DFT results

Si at the Σ7 (321)[-111] symmetric tilt grain boundary in bcc Mo, substituting for Mo, 1.08 solute atoms per nm²
functional: r²SCAN
shortest Si-Mo distance: 2.50 Å
Bader charge of the Si solute: -0.61 e
expansion normal to the boundary, relative to the clean one: -0.06 Å